Calculated properties

At the r²SCAN level, the platinum interstitial in c-elemental silicon shows a r_min(Pt–Si), charge state q = 0 of 2.39 angstrom. According to r²SCAN, platinum substituting for carbon in 3C-carborundum has a r_min(Pt–Si), charge state q = +2 of 2.21 angstrom, a displacement of Pt from the lattice site in charge state +2 of 0.01 angstrom, a r_min(Pt–Si), charge state q = +1 of 2.24 angstrom, a displacement of Pt from the lattice site in charge state +1 of 0.24 angstrom, a r_min(Pt–Si), charge state q = 0 of 2.24 angstrom and a displacement of Pt from the lattice site in charge state 0 of 0.39 angstrom.